Simulation summary

## LiSr<sub>2</sub>AuO<sub>4</sub> (P4/mmm)
DFT (PBEsol) results
ε<sub>s</sub>: 13.4

## CoMnCr4Se8 (F-43m)
DFT (PBEsol) results
remark: not the ground state
net magnetic moment μ: 1.28 Bohr magnetons per atom

## MgThBr<sub>6</sub> (C2/m)
r2SCAN+rVV10 results
remark: doubtful: it includes the strain energy of another functional's geometry
ΔH<sub>f</sub>: -2.04 eV/atom

## RaPbWO6 (P312)
PET-MAD-S 1.6 (machine-learned potential) results
softest optical mode frequency at q = 0 (negative if unstable): 49.96 cm⁻¹

## La2CrMoO8 (C2), +3% uniaxial strain along [001]
PBEsol0 results
net magnetic moment μ: 0.17 Bohr magnetons per atom

## ordered Cd<sub>0.6</sub>Hg<sub>0.4</sub>S (R3m)
r2SCAN+D3(BJ) results
V/N: 25.3 Å3/atom

## Cs<sub>2</sub>PuBr<sub>3</sub>Cl<sub>3</sub> (P1)
HSE06+SOC results
calculated band-gap energy: 2.44 eV

## MgB<sub>2</sub>GeO<sub>6</sub> (R-3), (11-20) biaxial strain, ε = +1.5%
r2SCAN meta-GGA results
strain energy E<sub>s</sub>: 4.173 meV per atom
half-trace of the in-plane stress tensor (compression negative): 4.967 GPa